DFT results

formula & symmetry & system & functional & remark & result \\
\hline
3C-SiC & F-43m & substitutional Mn impurity at the C site, charge +1, 2 unpaired electrons, Mn relaxed off the site, like an interstitial beside a vacancy, no free-carrier scattering, 1e20 defects/cm³ & HSE06 (partly with r2SCAN force constants) + T-matrix and Boltzmann transport & the same calculation in r2SCAN missed its lab check on dopants that give free carriers; leaves out scattering by the defect's spin or reorientation; may not be converged in the phonon mesh; from a small supercell, whose images affect the defect strongly & lattice thermal conductivity at 300 K (with only the defect's mass change) 289 W/(m K) \\
ZnInGaO4 & R3m & substitutional Nb impurity at the Zn site, ordered model, charge +3, no free-carrier scattering, averaged over directions & PBEsol (partly with r2SCAN force constants) + T-matrix and Boltzmann transport & the same calculation in r2SCAN missed its lab check on dopants that give free carriers; the defect's scattering is probably a little low; the real, disordered material conducts heat much less well & lattice thermal conductivity at 300 K (1e17 defects/cm³) 23.2 W/(m K); lattice thermal conductivity at 300 K (1e18 defects/cm³) 23.1 W/(m K); lattice thermal conductivity at 300 K (1e19 defects/cm³) 21.9 W/(m K); lattice thermal conductivity at 300 K (1e20 defects/cm³) 17.0 W/(m K); lattice thermal conductivity at 300 K (1e21 defects/cm³) 9.07 W/(m K) \\